Mo2O3(PO4)2 in P21/m; r2SCAN; mean Bader charge (Mo): 2.90 e; mean Bader charge (P): 3.90 e; mean Bader charge (O): -1.24 e
rhombohedral Sc4Ir3Pt in R-3m, rhombohedral; r2SCAN; mean Bader charge (Sc): 1.65 e; mean Bader charge (Ir): -1.67 e; mean Bader charge (Pt): -1.58 e
rhombohedral Eu6OsO12 in R-3, rhombohedral; r2SCAN; mean Bader charge (Eu): 2.05 e; mean Bader charge (Os): 2.59 e; mean Bader charge (O): -1.24 e
Y5PtSe4 in I4/mmm; r2SCAN; mean Bader charge (Y): 1.74 e; mean Bader charge (Pt): -2.31 e; mean Bader charge (Se): -1.60 e